[r2SCAN] SrOsRuO6 (space group P312): atomic volume = 13.8 A^3/atom
[vdW-DF3-opt1] Ag3NbS2TeSe (space group Cm), -2% biaxial strain in the (001) plane: calculated min. direct gap = 1.613 eV
[HSE06] Cs2MoCl5 (space group P4/mmm) (remark: not the ground state): ΔE_f = -1.68 eV/atom
[r2SCAN] ordered Hf0.75Ti0.25O2 (space group C2/m), -0.8% biaxial strain in the (001) plane: lowest zone-centre optic mode frequency (negative when imaginary) = 74.58 1/cm, orientationally averaged electronic relative permittivity ε_r,∞ = 4.948, zero-frequency electronic refractive index (directional average) = 2.224
[MACE-MPA-0+D3(BJ) (machine-learned potential)] AgHg2InSeS3 (space group Cm): polycrystalline shear modulus in the Voigt-Reuss-Hill approximation = 10.66 GPa, E_VRH = 29.92 GPa, highest phonon frequency at q = 0 for the cell used in the calculation = 289.6 1/cm, mixing enthalpy with respect to I-42m AgHg2InS4 and I-42m AgHg2InSe4 = 1.779 meV per atom, Poisson's ratio (Voigt–Reuss–Hill average) = 0.404, longitudinal acoustic velocity (polycrystalline average) = 3.229 km s⁻¹
[HSE12s] PbCr2O6 (space group P-31m): electronic density of states near the Fermi level (within about 0.2 eV) = 0.198 states/eV per atom, spin polarisation in the vicinity of the Fermi level = 56.07 %, largest on-site spin moment = 1.701 Bohr magnetons
[HSE06] ZnInF6 (space group R-3): atomic volume = 15.3 A^3/atom
[r2SCAN+D3(BJ)-ATM] InBiTa2O8 (space group P-1): orientationally averaged electronic relative permittivity ε_r,∞ = 5.250, zero-frequency electronic refractive index (directional average) = 2.291
[PBEsol] ordered SnSe0.5S1.5 (space group R-3m): atomic volume = 24.0 A^3/atom
[PET-OMAD-S (machine-learned potential)] ordered YIn0.5Al0.5N2 (space group P3m1): lowest zone-centre optic mode frequency (negative when imaginary) = 51.73 1/cm
[PBEsol] Cs2BaCl2Br2 (space group I4/mmm): electron effective mass m* = 0.41 m₀
[GAM] CuScS2 (space group I-42d), +3.38% shear strain between [001] and [110]: orientationally averaged electronic relative permittivity ε_r,∞ = 7.449, zero-frequency electronic refractive index (directional average) = 2.729